DFT results

When the (2 -1 2)//(1 3 -4) asymmetric boundary (103°) in MnP-structured RhSi is calculated with LAK + Landauer transport (remark: the same calculation in r2SCAN missed its lab check on pure metals' clean boundaries; may not be converged), the specific resistance is 5.72 fΩ m², the electron reflection coefficient R (mean), (2 -1 2) side incidence is 58.5 %, the electron reflection coefficient R (mean), (1 3 -4) side incidence is 68.4 % and the conductance per area from the Landauer formula is 0.1110 ×10¹⁵ S/m². When the (1 1 -3)/(-1 2 0) asymmetric boundary (θ = 96°) in the C54 phase of TiSi<sub>2</sub> (axes labelled so that a < b < c) is calculated with PBEsol + Landauer transport (remark: the same calculation in r2SCAN missed its lab check on pure metals' clean boundaries; a lower structure may exist), the specific resistance is 2.32 fΩ m², the electron reflection coefficient R (mean), (1 1 -3) side incidence is 57.5 %, the electron reflection coefficient R (mean), (-1 2 0) side incidence is 60.3 % and the conductance per area from the Landauer formula is 0.2534 ×10¹⁵ S/m². When substitutional Ni on Al sites at the Σ27 (1 -4 1)/(-11 -4 5) asymmetric grain boundary (35.4°) of CsCl-type NiAl (most stable configuration found, antisite areal density 7.66 nm⁻²) is calculated with r2SCAN + Landauer transport (remark: this method missed its lab check on pure metals' clean boundaries; may depend on the cell's size), the specific resistance is 0.941 fΩ m², the electron reflection coefficient R (mean), (1 -4 1) side incidence is 48.3 %, the electron reflection coefficient R (mean), (-11 -4 5) side incidence is 49.5 % and the conductance per area from the Landauer formula is 0.5194 ×10¹⁵ S/m². We ran r2SCAN + Landauer transport on the bcc Mo(110) / 3 atomic planes of Ta-terminated rock-salt TaN(111) / hcp Ru(0001) junction (stack listed bottom to top, 10:9:12 surface unit cells, maximum strain 2.5%, twist between close-packed rows of successive crystals 0° then 29°) (remark: this method missed its lab check on sharp joins of pure metals; an idealized interface) and found that its specific resistance is 1.68 fΩ m², its mean electron reflectance for upward incidence from the lower Mo is 62.9 %, its average probability that an electron coming from the upper Ru is reflected is 76.0 % and its conductance per area from the Landauer formula is 0.4133 ×10¹⁵ S/m². When the bcc molybdenum (110) junction containing 3.6 hydrogen atoms per square nanometre at the interface (bottom-to-top order, close-packed directions parallel) is calculated with LAK + Landauer transport (remark: the same calculation in r2SCAN missed its lab check on sharp joins of pure metals; an idealized interface), the specific resistance is 0.120 fΩ m², the ⟨R⟩, average electron reflection probability is 11.8 % and the conductance per area from the Landauer formula is 0.9843 ×10¹⁵ S/m². When the BCC Mo(110)/BCC Mo(110) contact with a cubic (B1) TiN(001) interlayer 2 atomic layers thick (stack listed bottom to top, 7:5:7 surface unit cells, maximum strain 2.6%, twist between close-packed rows of successive crystals 9° then 9°) is calculated with LAK + Landauer transport (remark: the same calculation in r2SCAN missed its lab check on sharp joins of pure metals; an idealized interface), the specific resistance is 1.60 fΩ m², the ⟨R⟩, average electron reflection probability is 65.3 % and the conductance per area from the Landauer formula is 0.4072 ×10¹⁵ S/m². We ran r2SCAN + Landauer transport on the hcp Ru(0001) / 11 atomic planes of N-terminated rock-salt TiN(111) / hcp Ru(0001) junction (listed from the bottom up, matched at 9:7:9 surface cells, strained by up to 1.6%, each crystal's close-packed rows turned from the last one's by 19° then 19°) (remark: this method missed its lab check on sharp joins of pure metals; an idealized interface) and found that its specific resistance is 2.19 fΩ m², its ⟨R⟩, average electron reflection probability is 78.9 % and its conductance per area from the Landauer formula is 0.3608 ×10¹⁵ S/m². When Rh substituting for Al at the asymmetric 52.2° grain boundary (3 -4 0)/(2 -11 10) (Σ75) in CsCl-type RhAl (lowest arrangement found, 1.5 antisite atoms per nm²) is calculated with r2SCAN + Landauer transport (remark: this method missed its lab check on pure metals' clean boundaries), the specific resistance is 4.50 fΩ m², the electron reflection coefficient R (mean), (3 -4 0) side incidence is 65.3 %, the electron reflection coefficient R (mean), (2 -11 10) side incidence is 65.2 % and the conductance per area from the Landauer formula is 0.1451 ×10¹⁵ S/m².